{"formula": "gas-phase dissociative ionization e⁻ + TiCl3(NMe2) → TiCl2(NMe2) + Cl⁺ + 2 e⁻", "xc": "r2SCAN-D4//ωB97X-D3(BJ)", "remark": "not checked against measurements", "Eth (thermochemical, 0 K) [eV]": 17.41}
{"formula": "fragmentation of an isolated AlCl₃(CO) molecule into AlCl₃⁻ and CO upon electron attachment", "xc": "r2SCAN-D4//ωB97X-D3(BJ)", "remark": "not checked against measurements", "Eth (thermochemical, 0 K) [eV]": -0.90}
{"formula": "the gas-phase dissociative electron attachment e⁻ + TaHF3 → TaF3 + H⁻", "xc": "PBE0-D3(BJ)//ωB97X-D3(BJ)", "remark": "not checked against measurements", "Eth (thermochemical, 0 K) [eV]": 2.05}
{"formula": "TeOBr₂ + O⁺ + 2e⁻ channel in the electron ionization of gas-phase TeO₂Br₂", "xc": "r2SCAN-D4//ωB97X-D3(BJ)", "remark": "not checked against measurements", "Eth (thermochemical, 0 K) [eV]": 15.85}
{"formula": "CF₃CFCH₂OH⁻ formation by electron attachment to gas-phase C₂F₅CH₂OH with loss of a neutral fluorine atom", "case": "parent molecule: 2,2,3,3,3-pentafluoro-1-propanol", "xc": "PBE0-D3(BJ)//ωB97X-D3(BJ)", "remark": "not checked against measurements", "Eth (thermochemical, 0 K) [eV]": 3.18}
{"formula": "gas-phase dissociative electron attachment e⁻ + SiH2(SiMe3) → SiH2⁻ + SiMe3", "xc": "PBE0-D3(BJ)//ωB97X-D3(BJ)", "remark": "not checked against measurements", "Eth (thermochemical, 0 K) [eV]": 1.47}
{"formula": "electron-impact ion-pair formation of Co⁺ and Br⁻ from gas-phase CoBr", "xc": "PBE0-D3(BJ)//ωB97X-D3(BJ)", "remark": "not checked against measurements; the double hybrid and the other functionals disagree", "Eth (thermochemical, 0 K) [eV]": 7.75}
{"formula": "gas-phase dissociative ionization e⁻ + P(iPr)Cl2 → PCl2⁺ + iPr + 2 e⁻", "xc": "PBE0-D3(BJ)//ωB97X-D3(BJ)", "remark": "not checked against measurements", "Eth (thermochemical, 0 K) [eV]": 11.36}
{"formula": "gas-phase dissociative ionization e⁻ + InH(NMe3) → In(NMe3)⁺ + H + 2 e⁻", "xc": "PBE0-D3(BJ)//ωB97X-D3(BJ)", "remark": "not checked against measurements", "Eth (thermochemical, 0 K) [eV]": 7.25}
{"formula": "electron-attachment-induced cleavage of vapor-phase WF₆ into neutral WF₅ and the atomic fluorine anion", "xc": "PBE0-D3(BJ)//ωB97X-D3(BJ)", "remark": "not checked against measurements", "Eth (thermochemical, 0 K) [eV]": 1.73}
{"formula": "gas-phase ion-pair formation e⁻ + ZnEt(OSiH3) → ZnEt⁺ + SiH3O⁻ + e⁻", "xc": "ωB97M-V//ωB97X-D3(BJ)", "remark": "not checked against measurements", "Eth (thermochemical, 0 K) [eV]": 8.41}
{"formula": "SiFI₂ + H⁺ + 2e⁻ channel in the electron ionization of gas-phase SiHFI₂", "xc": "B2GP-PLYP-D3(BJ)//ωB97X-D3(BJ)", "remark": "not checked against measurements", "Eth (thermochemical, 0 K) [eV]": 17.19}
{"formula": "gas-phase dissociative ionization e⁻ + CuCl(NMe3) → Cu(NMe3)⁺ + Cl + 2 e⁻", "xc": "PBE0-D3(BJ)//ωB97X-D3(BJ)", "remark": "not checked against measurements", "Eth (thermochemical, 0 K) [eV]": 10.52}
{"formula": "the gas-phase dissociative ionization e⁻ + SnH2(CF3) → SnH(CF3) + H⁺ + 2 e⁻", "xc": "r2SCAN-D4//ωB97X-D3(BJ)", "remark": "not checked against measurements", "Eth (thermochemical, 0 K) [eV]": 15.62}
{"formula": "the gas-phase dissociative electron attachment e⁻ + LaFCl2 → LaCl2⁻ + F", "xc": "ωB97M-V//ωB97X-D3(BJ)", "remark": "not checked against measurements", "Eth (thermochemical, 0 K) [eV]": 5.60}
{"formula": "electron-attachment-induced cleavage of vapor-phase InBr₂I into neutral InBr₂ and the atomic iodine anion", "xc": "PBE0-D3(BJ)//ωB97X-D3(BJ)", "remark": "not checked against measurements", "Eth (thermochemical, 0 K) [eV]": -0.40}
{"formula": "gas-phase dissociative ionization e⁻ + RhCp(C2Me2) → RhCp + MeC≡CMe⁺ + 2 e⁻", "case": "C2Me2: 2-butyne", "xc": "ωB97M-V//ωB97X-D3(BJ)", "remark": "not checked against measurements", "Eth (thermochemical, 0 K) [eV]": 11.52}
{"formula": "gas-phase dissociative electron attachment e⁻ + n-C3F7 → C2F5⁻ + CF2", "case": "parent molecule: heptafluoropropyl radical", "xc": "ωB97M-V//ωB97X-D3(BJ)", "remark": "not checked against measurements", "Eth (thermochemical, 0 K) [eV]": 0.28}
{"formula": "gas-phase electron-impact dissociative ionization e + AlH₂(NH₂) → AlH₂⁺ + NH₂ + 2e", "xc": "CCSD(T)//ωB97X-D3(BJ)", "remark": "not checked against measurements", "Eth (thermochemical, 0 K) [eV]": 11.77}
{"formula": "ZrBr + Cl⁺ + 2e⁻ channel in the electron ionization of gas-phase ZrClBr", "xc": "ωB97M-V//ωB97X-D3(BJ)", "remark": "not checked against measurements; a ground state's spin is unsure", "Eth (thermochemical, 0 K) [eV]": 18.34}
{"formula": "gas-phase ion-pair formation e⁻ + SiHMe3 → SiHMe2⁺ + CH3⁻ + e⁻", "xc": "ωB97M-V//ωB97X-D3(BJ)", "remark": "not checked against measurements", "Eth (thermochemical, 0 K) [eV]": 10.47}
{"formula": "electron-attachment-induced cleavage of vapor-phase LaCl₂ into neutral LaCl and the atomic chlorine anion", "xc": "ωB97M-V//ωB97X-D3(BJ)", "remark": "not checked against measurements; a ground state's spin is unsure; spin-contaminated", "Eth (thermochemical, 0 K) [eV]": 1.60}
{"formula": "the gas-phase dissociative electron attachment e⁻ + AlMe2(NSi2H6) → AlMe(NSi2H6)⁻ + CH3", "xc": "B2GP-PLYP-D3(BJ)//ωB97X-D3(BJ)", "remark": "not checked against measurements", "Eth (thermochemical, 0 K) [eV]": 2.15}
{"formula": "gas-phase dissociative ionization e⁻ + BMe(NMe3) → B(NMe3)⁺ + CH3 + 2 e⁻", "xc": "ωB97M-V//ωB97X-D3(BJ)", "remark": "not checked against measurements", "Eth (thermochemical, 0 K) [eV]": 8.70}
{"formula": "the gas-phase dissociative ionization e⁻ + Ge(OEt)4 → Ge(OEt)3 + OEt⁺ (rearranged) + 2 e⁻", "xc": "ωB97M-V//ωB97X-D3(BJ)", "remark": "not checked against measurements", "Eth (thermochemical, 0 K) [eV]": 10.14}
{"formula": "the gas-phase ion-pair formation e⁻ + AgO → Ag⁺ + O⁻ + e⁻", "xc": "CCSD(T)//ωB97X-D3(BJ)", "remark": "not checked against measurements", "Eth (thermochemical, 0 K) [eV]": 8.09}
{"formula": "the gas-phase dissociative electron attachment e⁻ + TaF5(OMe2) → TaF4(OMe2)⁻ (as loosely held pieces) + F", "xc": "r2SCAN-D4//ωB97X-D3(BJ)", "remark": "not checked against measurements", "Eth (thermochemical, 0 K) [eV]": 5.29}
{"formula": "the gas-phase dissociative ionization e⁻ + Mo(NtBu)F2 → MoF2 + NtBu⁺ (rearranged) + 2 e⁻", "xc": "PBE0-D3(BJ)//ωB97X-D3(BJ)", "remark": "not checked against measurements", "Eth (thermochemical, 0 K) [eV]": 10.69}
{"formula": "gas-phase electron-impact dissociative ionization SnH₂(SiH₃) + e⁻ → SiH₃⁺ + SnH₂ + 2e⁻", "xc": "r2SCAN-D4//ωB97X-D3(BJ)", "remark": "not checked against measurements", "Eth (thermochemical, 0 K) [eV]": 10.12}
{"formula": "the gas-phase dissociative electron attachment e⁻ + ZrFCl3 → ZrFCl2 + Cl⁻", "xc": "CCSD(T)//ωB97X-D3(BJ)", "remark": "not checked against measurements", "Eth (thermochemical, 0 K) [eV]": 1.41}
{"formula": "gas-phase ion-pair formation e⁻ + 1,2,4,5-C6H2F4 → C6H2F3⁺ (SMILES Fc1[c]cc(F)c(F)c1) + F⁻ + e⁻", "case": "parent molecule: 1,2,4,5-tetrafluorobenzene", "xc": "B2GP-PLYP-D3(BJ)//ωB97X-D3(BJ)", "remark": "not checked against measurements", "Eth (thermochemical, 0 K) [eV]": 11.19}
{"formula": "the gas-phase dissociative ionization e⁻ + HfOBr2 → HfOBr⁺ + Br + 2 e⁻", "xc": "ωB97M-V//ωB97X-D3(BJ)", "remark": "not checked against measurements", "Eth (thermochemical, 0 K) [eV]": 11.89}